Calculated properties

Rh2SiSb (Pmn21) was studied in r2SCAN, where its colour CIELAB (L*) equals 76, its colour CIELAB (a*) equals -1, its colour CIELAB (b*) equals 1 and its colour CIELAB (C*) equals 1.
Within r2SCAN, HfCrSi (P-62m) is found to have a colour CIELAB (L*) of 77, a colour CIELAB (a*) of 1, a colour CIELAB (b*) of 4 and a colour CIELAB (C*) of 4.
Within r2SCAN, Ti3NiRhIrGa3 (P-6) is found to have a colour CIELAB (L*) of 79, a colour CIELAB (a*) of 1, a colour CIELAB (b*) of -1 and a colour CIELAB (C*) of 2.
Sc8P4S3 (C2/m) was studied in r2SCAN, where its colour CIELAB (L*) equals 60, its colour CIELAB (a*) equals -1, its colour CIELAB (b*) equals -4 and its colour CIELAB (C*) equals 5.
VMo2Ir3 (Pmmm) was studied in r2SCAN, where its colour CIELAB (L*) equals 83, its colour CIELAB (a*) equals -2, its colour CIELAB (b*) equals 0.00 and its colour CIELAB (C*) equals 2.
Ti3Nb (Pmmn) was studied in r2SCAN, where its colour CIELAB (L*) equals 81, its colour CIELAB (a*) equals 0.00, its colour CIELAB (b*) equals 2 and its colour CIELAB (C*) equals 2.
Within r2SCAN, Ca2PdP2 (C2/m) is found to have a colour CIELAB (L*) of 66, a colour CIELAB (a*) of 1, a colour CIELAB (b*) of -3 and a colour CIELAB (C*) of 3.
Fe5Ir (Cmmm) was studied in r2SCAN, where its colour CIELAB (L*) equals 80, its colour CIELAB (a*) equals 0.00, its colour CIELAB (b*) equals 5 and its colour CIELAB (C*) equals 5.
Within r2SCAN, NiRuSn4 (I4/mcm) is found to have a colour CIELAB (L*) of 75, a colour CIELAB (a*) of -1, a colour CIELAB (b*) of -1 and a colour CIELAB (C*) of 2.
In2GeTe4 (I-42m) was studied in r2SCAN+rVV10, where its colour CIELAB (L*) equals 67, its colour CIELAB (a*) equals -3, its colour CIELAB (b*) equals -2 and its colour CIELAB (C*) equals 4.
MgRhPtGa (F-43m) was studied in r2SCAN, where its colour CIELAB (L*) equals 75, its colour CIELAB (a*) equals 1, its colour CIELAB (b*) equals 11 and its colour CIELAB (C*) equals 11.
SmCoAsO (P4/nmm) was studied in r2SCAN, where its colour CIELAB (L*) equals 66, its colour CIELAB (a*) equals 2, its colour CIELAB (b*) equals 5 and its colour CIELAB (C*) equals 5.
Y3Mg2RhPt2Zn (Amm2) was studied in r2SCAN, where its colour CIELAB (L*) equals 75, its colour CIELAB (a*) equals 10, its colour CIELAB (b*) equals 3 and its colour CIELAB (C*) equals 11.
NiCu2Zn (P4/mmm) was studied in r2SCAN, where its colour CIELAB (L*) equals 86, its colour CIELAB (a*) equals -3, its colour CIELAB (b*) equals 3 and its colour CIELAB (C*) equals 4.
Within r2SCAN, TmCoSi2 (Cmcm) is found to have a colour CIELAB (L*) of 69, a colour CIELAB (a*) of 3, a colour CIELAB (b*) of 0.00 and a colour CIELAB (C*) of 3.
ScPd2Si3 (C2/m) was studied in r2SCAN, where its colour CIELAB (L*) equals 75, its colour CIELAB (a*) equals 1, its colour CIELAB (b*) equals 3 and its colour CIELAB (C*) equals 3.